crystal  case  method  WBI of the forming Ti–F bond
first transition state in the aqueous cleavage of the Ti-N bond of Ti(NH2)3-NHTi(NH2)3 (a cluster model of a nitrogen-rich nitride of Ti) by HF  3 further explicit waters, etchant at 1 mol/L, a path on which the metal first binds the new group; at this point: Ti-F forms  ωB97M-V/SMD//B3LYP-D4  0.07